First-principles data

- Sr2SCl2 (R-3m, #166), using the Sr2SBr2 cell parameters: vdW-DF-cx (remark: without LO-TO splitting) top zone-centre optical mode 237 cm-1
- CsBeAs (C2/m, #12): r2SCAN meta-GGA (remark: without LO-TO splitting) top zone-centre optical mode 623 cm-1
- zirconium diselenide (P6_3mc, #186), using the TiSe2 cell parameters: DFT-LDA (remark: without LO-TO splitting) top zone-centre optical mode 296 cm-1
- ScTiNi4 (F-43m): DFT (PBEsol) (remark: without LO-TO splitting) top zone-centre optical mode 381 cm-1
- Sr4Ir4AlCdSi2 (I4mm, #107): r2SCAN meta-GGA (remark: without LO-TO splitting) top zone-centre optical mode 389 cm-1
- Cs2ZnF4 (I4/mmm, #139): HSE06 hybrid DFT (remark: without LO-TO splitting) top zone-centre optical mode 375 cm-1
- Mg5ZnTe6 (P-31m, #162), [0001] axis strained uniaxially by -1%: DFT (PBEsol) (remark: without LO-TO splitting) top zone-centre optical mode 295 cm-1
- Sc3AgAl2 (P4/mmm): r2SCAN meta-GGA (remark: without LO-TO splitting) top zone-centre optical mode 291 cm-1
- NaScSeTe (R3m, #160): vdW-DF-C09 (remark: without LO-TO splitting) top zone-centre optical mode 263 cm-1
- B2AsSb (R3m, #160), using the B2PSb cell parameters: r2SCAN meta-GGA (remark: without LO-TO splitting) top zone-centre optical mode 741 cm-1
- Sc4Au3In (R-3m, #166), biaxially strained by +2% in the (10-10) plane, cell otherwise fixed: r2SCAN meta-GGA (remark: without LO-TO splitting) top zone-centre optical mode 210 cm-1
- GeSi6C (P3m1, #156), +1.5% equibiaxial strain in (0001): SG4 (remark: without LO-TO splitting) top zone-centre optical mode 627 cm-1
- Pt2Ni2CuRu3 (Fmmm, #69): PET-MAD-S 1.6 (machine-learned potential) (remark: without LO-TO splitting) top zone-centre optical mode 264 cm-1
- FeNi2Te4 (C2/m), +3% biaxial strain in the (001) plane, other dimensions held: DFT (PBEsol) (remark: without LO-TO splitting) top zone-centre optical mode 192 cm-1
- PbHg2ZnS4 (I-42m): DFT (PBEsol) (remark: without LO-TO splitting) top zone-centre optical mode 296 cm-1
- TaCrMn (Imma, #74): PET-OMat-S (machine-learned potential) (remark: without LO-TO splitting) top zone-centre optical mode 359 cm-1